Compound & Space group & System & Functional & Remark & Result \\
\hline
InGaAl4As6 & Cm, No. 8 & neutral As-site vacancy (V_As) (site 6 of 6), 36-atom host supercell, chemical potentials taken from the elemental phases & r2SCAN+D3(BJ)-ATM & - & defect formation energy 3.53 eV \\
InGa3Al3Sb7 & P1 & neutral Sb vacancy (site 4 of 7), 28-atom cell, from the pure elements & GGA-PBEsol & - & defect formation energy 2.67 eV \\
TaPtCu4 & F-43m & Ni substituting for Cu, 25% Ni & HSE & doubtful: the average over energy may be far from the value at the Fermi level itself, and can even change the other way & density of electronic states g(E) within roughly 0.4 eV on either side of the Fermi level 0.271 states/eV per atom \\
CsKPdH2 & I4mm & - & TPSS & - & electron effective mass m* 0.41 m₀ \\
ordered Ta1.5Nb0.5WRu & Pmm2, No. 25 & neutral Ru-site vacancy (V_Ru), cell size N_atoms = 32 & HSE & - & density of electronic states g(E) within roughly 0.4 eV on either side of the Fermi level 0.363 states/eV per atom \\
Fe4TiSi3 & P4/mmm, No. 123 & Sb substitutional on Si (Sb_Si) (site 3 of 3), site fraction 1/12 & MACE-MPA-0 (machine-learned potential) & - & energy of substitution 2.94 eV \\
CaNbB4(11-20) surface & P6/mmm, No. 191 & thickness t = 6.2 Å & r²SCAN & - & density of electronic states g(E) within roughly 0.2 eV on either side of the Fermi level 0.459 states/eV per atom \\
Hf2Ni12P7 & P-6, No. 174 & W substitutional on Hf (W_Hf) (18-fold site), site fraction 1/4 & HSE & - & density of electronic states g(E) within roughly 0.4 eV on either side of the Fermi level 0.237 states/eV per atom \\
GaCl & C2/m, No. 12 & ultrathin sheet, layer count 2 & r2SCAN+D4 & - & electron affinity 3.87 eV \\
TiW7 & P4/mmm & Hf substituting for Ti, 1 in 4 & r²SCAN & - & length of lattice vector a 4.485 Å; lattice parameter c 6.346 Å; ⟨dNN⟩ (dopant site, 8-fold coordination) 2.779 Å; relative change in volume per atom 0.816 % \\
RhNiZn2 & P4/mmm, No. 123 & - & r²SCAN & - & density of electronic states g(E) within roughly 0.4 eV on either side of the Fermi level 0.396 states/eV per atom \\
SrPtWO6(11-20) surface & P312, No. 149 & thickness t = 10.5 Å & DFT-LDA & doubtful: it includes the strain energy of another functional's geometry & surface energy per unit area 1.27 J m⁻² \\